Calculated properties

| Crystal | Case | Functional | Remark | Result |
|---|---|---|---|---|
| amorphous In-Zn oxide (In:Zn = 5:1) | O atom (bonded to 2 In and 1 Zn at 1.99 to 2.09 Å), defect-free, quenched sample 3 | LAK on r2SCAN geometries | such values missed their lab check; a learned potential made the glass | C_Q(¹⁷O) 3.34 MHz |
| a-In-Ga-O (cation ratio In:Ga = 1:2) | O atom (bonded to 2 In and 1 Ga; to 2 In and 2 Ga without the defect; 3.14 Å from the defect) at interstitial H (charge -1; as H on metal; nearest metals Ga at 1.6 Å, In at 1.9 Å, Ga at 2.9 Å, Ga at 3.3 Å and In at 3.6 Å) | LAK on r2SCAN geometries | such values missed their lab check; a learned potential made the glass; usually not the lowest form at this charge | C_Q(¹⁷O) 4.64 MHz |
| a-In-Ga-O (cation ratio In:Ga = 2:1) | O atom (bonded to 1 In and 2 Ga; 2.34 Å from the defect) at interstitial H (charge +1; as a hydroxyl; nearest metals In at 2.5 Å, In at 2.7 Å, Ga at 2.7 Å, In at 2.7 Å and In at 2.9 Å) | HSE06 on r2SCAN geometries | such values missed their lab check; a learned potential made the glass | C_Q(¹⁷O) 3.09 MHz |
| a-In–Ga–Zn–O with cation ratio In:Ga:Zn = 1:4:1 | O atom (bonded to 1 In and 2 Ga; 3.99 Å from the defect) at interstitial H (charge +1; as a hydroxyl; nearest metals Ga at 2.3 Å, Zn at 2.4 Å, Zn at 2.4 Å, Ga at 2.7 Å and Ga at 3.0 Å) | r2SCAN meta-GGA | such values missed their lab check; a learned potential made the glass | C_Q(¹⁷O) 5.59 MHz; quadrupole asymmetry parameter η 0.45 |
| amorphous Ga-Zn oxide (Ga:Zn = 1:2) | O atom (bonded to 2 Ga and 1 Zn at 1.83 to 1.93 Å) (the higher in coupling of 2 such), defect-free, quenched sample 3 | LAK on r2SCAN geometries | such values missed their lab check; a learned potential made the glass | C_Q(¹⁷O) 5.16 MHz |
| a-In-Ga-O (cation ratio In:Ga = 1:5) | O atom (bonded to 3 Ga; 2.60 Å from the defect) at an O vacancy with two H 4.2 and 7.2 Å away (charge +2; as one H on metal and a hydroxyl; the missing O was bonded to 3 Ga; the metals nearest to the vacant site are Ga at 1.9 Å, Ga at 2.2 Å, Ga at 2.3 Å, Ga at 3.0 Å and Ga at 3.0 Å) | HSE06 on r2SCAN geometries | such values missed their lab check; a learned potential made the glass | C_Q(¹⁷O) 6.31 MHz |
| amorphous Ga-Zn oxide (Ga:Zn = 1:1) | O atom (of a hydroxyl; neighbours Zn at 1.96 Å (which has 5 O), Zn at 2.08 Å (4 O); H at 0.970 Å; 0.97 Å from the defect) at interstitial H (charge -1; as a hydroxyl; nearest metals Ga at 2.5 Å, Zn at 2.6 Å, Zn at 2.8 Å, Zn at 2.8 Å and Ga at 3.1 Å) | HSE06 on r2SCAN geometries | such values missed their lab check; a learned potential made the glass; metals trap two of the electrons; includes a lasting rearrangement of the glass; the sign means little, as η is near 1 | C_Q(¹⁷O) 6.57 MHz; quadrupole asymmetry parameter η 0.94 |
| a-In–Ga–Zn–O with cation ratio In:Ga:Zn = 5:1:3 | O atom (bonded to 2 In, 1 Ga and 1 Zn; 3.35 Å from the defect) at an O vacancy holding one H (charge -1; as H on metal; the missing O was bonded to 3 In and 1 Zn; nearest metals In at 1.6 Å, In at 2.0 Å, Zn at 2.1 Å, In at 2.7 Å and In at 3.4 Å) | r2SCAN meta-GGA | such values missed their lab check; a learned potential made the glass; it may ionize in a larger cell; metals trap two of the electrons, and in HSE06 such forms are almost never as stable as charge +1 | C_Q(¹⁷O) -3.00 MHz; quadrupole asymmetry parameter η 0.89 |
| a-Ga-Zn-O (cation ratio Ga:Zn = 2:1) | O atom (bonded to 2 Ga and 1 Zn at 1.86 to 2.12 Å), pristine structure from quench run 7 | r2SCAN with semicore states | such values missed their lab check; a learned potential made the glass | C_Q(¹⁷O) 4.36 MHz |
| a-In-Zn-O (cation ratio In:Zn = 2:1) | O atom (bonded to 3 In and 1 Zn; 2.84 Å from the defect) at interstitial H (charge +1; as a hydroxyl; nearest metals In at 2.6 Å, In at 2.7 Å, In at 2.7 Å, Zn at 2.8 Å and In at 2.9 Å) | LAK on r2SCAN geometries | such values missed their lab check; a learned potential made the glass; includes a lasting rearrangement of the glass | C_Q(¹⁷O) 2.38 MHz |
| a-In-Zn-O (cation ratio In:Zn = 1:1) | O atom (bonded to 1 In and 2 Zn; 3.20 Å from the defect) at interstitial H (charge -1; as H on metal; nearest metals Zn at 1.6 Å, Zn at 1.7 Å, In at 3.3 Å, Zn at 3.5 Å and In at 3.6 Å) | HSE06 on r2SCAN geometries | such values missed their lab check; a learned potential made the glass; usually not the lowest form at this charge | C_Q(¹⁷O) 5.23 MHz |
| a-In-Ga-O (cation ratio In:Ga = 3:1) | O atom (bonded to 4 In; 3.80 Å from the defect) at interstitial H (charge +1; as a hydroxyl; nearest metals In at 2.4 Å, In at 2.6 Å, In at 2.6 Å, In at 2.8 Å and In at 2.9 Å) | HSE06 on r2SCAN geometries | such values missed their lab check; a learned potential made the glass | C_Q(¹⁷O) 1.76 MHz |
| a-In–Ga–Zn–O with cation ratio In:Ga:Zn = 2:3:1 | O atom (bonded to 2 In and 1 Ga; 3.36 Å from the defect) at an O vacancy (charge 0; the missing O was bonded to 2 In and 2 Ga; nearest metals Ga at 1.6 Å, In at 2.0 Å, In at 2.2 Å, Ga at 2.2 Å and Zn at 3.5 Å) | r2SCAN meta-GGA | such values missed their lab check; a learned potential made the glass | C_Q(¹⁷O) 4.76 MHz; quadrupole asymmetry parameter η 0.26 |
| a-In–Ga–Zn–O with cation ratio In:Ga:Zn = 1:2:1 | O atom (of a hydroxyl; neighbours Ga at 1.93 Å (which has 5 O), Ga at 1.94 Å (4 O); H at 0.970 Å; 0.97 Å from the defect) at interstitial H (charge +1; as a hydroxyl; nearest metals Ga at 2.5 Å, Ga at 2.5 Å, Zn at 2.9 Å, In at 3.0 Å and In at 3.9 Å) | r2SCAN meta-GGA | such values missed their lab check; a learned potential made the glass | C_Q(¹⁷O) 7.66 MHz; quadrupole asymmetry parameter η 0.78 |
| amorphous InGaZnO4 (cooled at 3 K/ps) | O atom (bonded to 1 In and 2 Zn; 3.54 Å from the defect) at an O vacancy holding one H (charge -1; as H on metal; the missing O was bonded to 3 Ga; nearest metals Ga at 1.7 Å, Ga at 2.0 Å, Ga at 2.2 Å, Ga at 3.0 Å and Zn at 3.3 Å) | LAK on r2SCAN geometries | such values missed their lab check; a learned potential made the glass; metals trap two of the electrons, and in HSE06 such forms are almost never as stable as charge +1 | C_Q(¹⁷O) 3.84 MHz |
| amorphous Ga-Zn oxide (Ga:Zn = 1:5) | O atom (bonded to 1 Ga and 2 Zn; 3.20 Å from the defect) at an O vacancy with one H 2.1 Å away (charge -1; as H on metal; the missing O was bonded to 1 Ga and 2 Zn; the metals nearest to the vacant site are Ga at 1.4 Å, Zn at 1.7 Å, Zn at 1.7 Å, Zn at 2.9 Å and Ga at 3.2 Å) | LAK on r2SCAN geometries | such values missed their lab check; a learned potential made the glass; metals trap two of the electrons, and in HSE06 such forms are almost never as stable as charge +1 | C_Q(¹⁷O) 4.80 MHz |
| amorphous In-Ga-Zn oxide (In:Ga:Zn = 4:1:1) | O atom (bonded to 4 In at 2.11 to 2.53 Å), defect-free, quenched sample 7 | LAK on r2SCAN geometries | such values missed their lab check; a learned potential made the glass | C_Q(¹⁷O) 2.57 MHz |
| a-In–Ga–Zn–O with cation ratio In:Ga:Zn = 1:1:2 | O atom (bonded to 2 In and 2 Zn; 3.84 Å from the defect) at an O vacancy (charge 0; the missing O was bonded to 1 In, 1 Ga and 2 Zn; nearest metals Zn at 1.8 Å, In at 1.9 Å, Zn at 1.9 Å, Ga at 2.5 Å and Zn at 3.4 Å) | HSE06 on r2SCAN geometries | such values missed their lab check; a learned potential made the glass | C_Q(¹⁷O) -1.23 MHz |
| amorphous Ga-Zn oxide (Ga:Zn = 5:1) | O atom (bonded to 2 Ga and 1 Zn; 2.61 Å from the defect) at interstitial H (charge -1; as H on metal; nearest metals Ga at 1.6 Å, Zn at 1.9 Å, Ga at 3.0 Å, Ga at 3.2 Å and Ga at 3.2 Å) | HSE06 on r2SCAN geometries | such values missed their lab check; a learned potential made the glass; usually not the lowest form at this charge | C_Q(¹⁷O) 4.95 MHz |
| a-In-Ga-O (cation ratio In:Ga = 1:1) | O atom (bonded to 2 In and 1 Ga; 2.96 Å from the defect) at an O vacancy (charge +2; the missing O was bonded to 3 In and 1 Ga; nearest metals In at 2.4 Å, In at 2.5 Å, Ga at 2.7 Å, In at 2.7 Å and Ga at 3.2 Å) | r2SCAN meta-GGA | such values missed their lab check; a learned potential made the glass; the structure isn't a minimum in HSE06 | C_Q(¹⁷O) 5.08 MHz; quadrupole asymmetry parameter η 0.78 |
| a-In–Ga–Zn–O with cation ratio In:Ga:Zn = 5:1:6 | O atom (bonded to 3 In and 1 Zn; 3.80 Å from the defect) at an O vacancy holding one H (charge +1; as H on metal; the missing O was bonded to 3 In; nearest metals In at 2.1 Å, In at 2.3 Å, In at 2.5 Å, Zn at 3.4 Å and In at 3.5 Å) | LAK on r2SCAN geometries | such values missed their lab check; a learned potential made the glass | C_Q(¹⁷O) 2.74 MHz |
| a-In–Ga–Zn–O with cation ratio In:Ga:Zn = 10:1:1 | O atom (bonded to 3 In and 1 Ga; 2.88 Å from the defect) at an O vacancy (charge 0; the missing O was bonded to 3 In and 1 Ga; nearest metals Ga at 1.5 Å, In at 2.2 Å, In at 2.2 Å, In at 2.8 Å and In at 3.6 Å) | HSE06 on r2SCAN geometries | such values missed their lab check; a learned potential made the glass; the structure isn't a minimum in HSE06; includes a lasting rearrangement of the glass | C_Q(¹⁷O) -2.45 MHz |